At the GGA-PBEsol level, a Mn_{Ti} center in A15 Ti3Au (sublattice concentration 1/24) shows an average DOS within approximately ±0.4 eV of the Fermi level of 1.010 states/eV per atom, a spin polarization P close to the Fermi level of 0.41 %, a total magnetic moment per cell of 0.721 μ_B and a largest local spin magnetic moment μ_spin of 1.794 μ_B. According to BEEF-vdW, Ba substituting for La in La2Ni2Au (Cmmm) (12.5% Ba) has an average DOS within approximately ±0.4 eV of the Fermi level of 0.783 states/eV per atom. At the DFT-LDA level, Y3PdPtCd4 (Cm) shows an average DOS within approximately ±0.4 eV of the Fermi level of 0.479 states/eV per atom. At the DFT-LDA level, a Cd_{Ni} center in β-nickel monoaluminide (sublattice concentration 1/16) shows an average DOS within approximately ±0.4 eV of the Fermi level of 0.406 states/eV per atom. At the GGA-PBEsol level, a neutral V_{Sc} center (10-fold site) in Sc2BiO (P4/nmm) (32-atom simulation cell) shows an average DOS within approximately ±0.4 eV of the Fermi level of 0.420 states/eV per atom. According to GGA-PBEsol, a B_{C} center in FeAg3C6N6 (P-31m) (sublattice concentration 1/12) has an average DOS within approximately ±0.4 eV of the Fermi level of 0.288 states/eV per atom, a spin polarization P close to the Fermi level of -30.76 %, a total magnetic moment per cell of 0.997 μ_B and a largest local spin magnetic moment μ_spin of 0.579 μ_B. At the revTPSS level, Ti2NbSi2 (P4/mbm) shows an average DOS within approximately ±0.4 eV of the Fermi level of 0.506 states/eV per atom. At the GGA-PBEsol level, a Ge_{Sn} center (site 2 of 3) in Ca2AgZn3Sn4 (C222) (sublattice concentration 1/12) shows an average DOS within approximately ±0.4 eV of the Fermi level of 0.253 states/eV per atom. At the GGA-PBEsol level, a neutral Cu_{Ti} center in TiAgCuAl (P4mm) (32-atom simulation cell) shows an average DOS within approximately ±0.4 eV of the Fermi level of 0.590 states/eV per atom. At the DFT-LDA level, WCo2Ni (I4/mmm) shows an average DOS within approximately ±0.4 eV of the Fermi level of 1.123 states/eV per atom. According to r²SCAN, Ca4Ru4BC3 (I4mm) has an average DOS within approximately ±0.4 eV of the Fermi level of 0.484 states/eV per atom, a G_Hill of 38.82 GPa, a Hill Young's modulus EH of 95.82 GPa, a ΔE_mix vs. P4/nmm CaRuB and P4/nmm CaRuC of -10.56 meV/atom, a longitudinal wave velocity of the polycrystalline aggregate of 5.050 km/s and an isotropic aggregate VS of 2.975 km/s. At the HSE level, a neutral V_{Y} center (next to 3 Te) in Y7Au2Te2 (Imm2) (33-atom simulation cell) shows an average DOS within approximately ±0.4 eV of the Fermi level of 0.724 states/eV per atom. At the r²SCAN+D3(BJ) level, a neutral V_{Mg} center in MgY4Ga3 (P4/mmm) (32-atom simulation cell) shows an average DOS within approximately ±0.4 eV of the Fermi level of 0.532 states/eV per atom. At the DFT-LDA level, a Bi_{Ti} center (11-fold site) in titanium (P6/mmm) (sublattice concentration 1/36) shows an average DOS within approximately ±0.4 eV of the Fermi level of 1.257 states/eV per atom. According to GGA-PBEsol, Hf9InGa26 (I-4m2) has an average DOS within approximately ±0.4 eV of the Fermi level of 0.276 states/eV per atom. According to r²SCAN, Th7Te12 (P-6) has an average DOS within approximately ±0.4 eV of the Fermi level of 0.388 states/eV per atom. According to OFR2, Hf2WSi2 (P4/mbm) has an average DOS within approximately ±0.4 eV of the Fermi level of 0.329 states/eV per atom. According to r²SCAN, a neutral Mo_{Se} center (next to 4 Mo) in YMo6Se8 (R-3) (30-atom simulation cell) has an average DOS within approximately ±0.4 eV of the Fermi level of 0.102 states/eV per atom. At the WC level, a neutral O_{i} center in ScPd5In4 (P4/mmm) (40-atom simulation cell) shows an average DOS within approximately ±0.4 eV of the Fermi level of 0.389 states/eV per atom. At the HSE level, a neutral Si_{Mg} center (next to 2 Mg, 8 Rh and 4 Si) in Mg2Rh3Si (Cmmm) (36-atom simulation cell) shows an average DOS within approximately ±0.4 eV of the Fermi level of 0.141 states/eV per atom. At the HSE level, a La_{Sr} center in Sr2PdAg (P4/mmm) (sublattice concentration 1/16) shows an average DOS within approximately ±0.4 eV of the Fermi level of 0.463 states/eV per atom. According to GGA-PBEsol, Cd substituting for Mn (next to 4 Nb and 4 Ti) in Ti3NbMn4 (Pmmm) (6.25% Cd) (remark: doubtful: the average over energy may be far from the value at the Fermi level itself, and can even change the other way) has an average DOS within approximately ±0.4 eV of the Fermi level of 0.953 states/eV per atom. At the OFR2 level, LaPtAs (P6_3/mmc) shows an average DOS within approximately ±0.4 eV of the Fermi level of 0.347 states/eV per atom. At the rev-vdW-DF2 level, a neutral Al_{i} center in La2Ir3PdAl4 (P-4m2) (40-atom simulation cell) shows an average DOS within approximately ±0.4 eV of the Fermi level of 0.607 states/eV per atom. According to GGA-PBEsol, LaPdSi2 (Cmcm) has an average DOS within approximately ±0.4 eV of the Fermi level of 0.397 states/eV per atom. At the GGA-PBEsol level, a Fe_{Sn} center in Mn2CoSn (F-43m) (doped with 12.5% iron) (remark: doubtful) shows an average DOS within approximately ±0.4 eV of the Fermi level of 0.897 states/eV per atom, a spin polarization P close to the Fermi level of 38.18 %, a total magnetic moment per cell of 27.99 μ_B and a largest local spin magnetic moment μ_spin of 3.375 μ_B. According to HISS, Y8SiTe3Se3 (R-3m) has an average DOS within approximately ±0.4 eV of the Fermi level of 0.354 states/eV per atom. According to SOGGA, a Be_{Pt} center in Cr3Si-type Ti3Pt (sublattice concentration 1/8) has an average DOS within approximately ±0.4 eV of the Fermi level of 1.180 states/eV per atom. According to HSEsol, BaPdCuSb2 (P4/nmm) has an average DOS within approximately ±0.4 eV of the Fermi level of 0.330 states/eV per atom. At the AM05 level, BaRhF6 (R-3m) shows an average DOS within approximately ±0.4 eV of the Fermi level of 0.662 states/eV per atom, a spin polarization P close to the Fermi level of -51.01 % and a largest local spin magnetic moment μ_spin of 0.636 μ_B. According to r²SCAN+SOC, Cu substituting for Au (site 2 of 2) in SrAuAs (P-6m2) (1 in 12) has an average DOS within approximately ±0.4 eV of the Fermi level of 0.112 states/eV per atom. At the GGA-PBEsol level, Pt4PdNi3Ge8 (Cm) shows an average DOS within approximately ±0.4 eV of the Fermi level of 0.293 states/eV per atom.